Q: What does DFT-r2SCAN give for Pd6SiBi2 [Immm]?
A: The absorption of a small sphere in water (400 to 700 nm) is 19 μm²/μm³ and the absorption of a small sphere in water (700 to 1350 nm) is 4.6 μm²/μm³.

Q: What does DFT-r2SCAN give for Ga2RuHf6 [P-62m]?
A: The absorption of a small sphere in water (400 to 700 nm) is 14 μm²/μm³ and the absorption of a small sphere in water (700 to 1350 nm) is 5.7 μm²/μm³.

Task: estimate the DFT-r2SCAN result for Y2NiCu3Ga4 [P-4m2].
Answer: absorption of a small sphere in water (400 to 700 nm) 25 μm²/μm³ and absorption of a small sphere in water (700 to 1350 nm) 4.7 μm²/μm³

Task: estimate the DFT-r2SCAN result for AmZnPO [R-3m].
Answer: absorption of a small sphere in water (400 to 700 nm) 4.4 μm²/μm³ and absorption of a small sphere in water (700 to 1350 nm) 8.5 μm²/μm³

Q: What does DFT-r2SCAN give for Co2Ti2Sc [I4/mmm]?
A: The absorption of a small sphere in water (400 to 700 nm) is 11 μm²/μm³ and the absorption of a small sphere in water (700 to 1350 nm) is 4.5 μm²/μm³.

Task: estimate the DFT-r2SCAN result for AuLa2O4 [Cmce].
Answer: absorption of a small sphere in water (400 to 700 nm) 6.9 μm²/μm³ and absorption of a small sphere in water (700 to 1350 nm) 18 μm²/μm³

Task: estimate the DFT-r2SCAN result for ZnNiGe [F-43m].
Answer: absorption of a small sphere in water (400 to 700 nm) 21 μm²/μm³ and absorption of a small sphere in water (700 to 1350 nm) 3.1 μm²/μm³

Task: estimate the DFT-r2SCAN result for GaCo3 [Immm].
Answer: absorption of a small sphere in water (400 to 700 nm) 20 μm²/μm³ and absorption of a small sphere in water (700 to 1350 nm) 5.0 μm²/μm³

Task: estimate the DFT-r2SCAN result for Ag4Bi3InS8 [R-3m].
Answer: absorption of a small sphere in water (400 to 700 nm) 4.8 μm²/μm³ and absorption of a small sphere in water (700 to 1350 nm) 0.14 μm²/μm³

Q: What does DFT-r2SCAN give for Au3Pd4Hf [P4/mmm]?
A: The absorption of a small sphere in water (400 to 700 nm) is 11 μm²/μm³ and the absorption of a small sphere in water (700 to 1350 nm) is 3.0 μm²/μm³.

Task: estimate the r2SCAN+rVV10 result for Ag4Te3Se2 [C2/m].
Answer: absorption of a small sphere in water (400 to 700 nm) 16 μm²/μm³ and absorption of a small sphere in water (700 to 1350 nm) 9.2 μm²/μm³

Task: estimate the DFT-r2SCAN result for Pt6PdSb [P4/mmm].
Answer: absorption of a small sphere in water (400 to 700 nm) 13 μm²/μm³ and absorption of a small sphere in water (700 to 1350 nm) 3.7 μm²/μm³

Task: estimate the r2SCAN+rVV10 result for Cu2NiTe3 [P21/m].
Answer: absorption of a small sphere in water (400 to 700 nm) 29 μm²/μm³ and absorption of a small sphere in water (700 to 1350 nm) 6.4 μm²/μm³

Task: estimate the DFT-r2SCAN result for Sn2Cu2ScLa [P-3m1].
Answer: absorption of a small sphere in water (400 to 700 nm) 15 μm²/μm³ and absorption of a small sphere in water (700 to 1350 nm) 6.3 μm²/μm³

Q: What does DFT-r2SCAN give for Zn4PtIrLa2 [Amm2]?
A: The absorption of a small sphere in water (400 to 700 nm) is 15 μm²/μm³ and the absorption of a small sphere in water (700 to 1350 nm) is 6.0 μm²/μm³.

Q: What does DFT-r2SCAN give for Ga10PdSr2 [I4/mmm]?
A: The absorption of a small sphere in water (400 to 700 nm) is 12 μm²/μm³ and the absorption of a small sphere in water (700 to 1350 nm) is 5.3 μm²/μm³.